Calculated properties

RhLa3O6 (space group #148), (10-11) surface plane, top layer half a plane of Rh, then 2 O, from the bulk band edges by HSE06 => ionization energy 4.98 eV